Crystal, Symmetry, Functional, Result
C38H30S2, P-1, r2SCAN+rVV10, shortest C–H bond length 1.08 Å; first-neighbor distance r(C–C) 1.36 Å; shortest C–S bond length 1.74 Å
La3Au8Ga3, No. 12, DFT (r2SCAN), shortest Au–Ga bond length 2.54 Å; shortest La–Au bond length 3.11 Å
Ca2LaPt2, P21/m, DFT (r2SCAN), shortest Ca–Pt bond length 2.90 Å; first-neighbor distance r(Pt–Pt) 2.92 Å; shortest La–Pt bond length 2.99 Å
GdMnSbO6, No. 149, r2SCAN+U, shortest Mn–O bond length 1.91 Å; shortest Sb–O bond length 1.98 Å; shortest Gd–O bond length 2.34 Å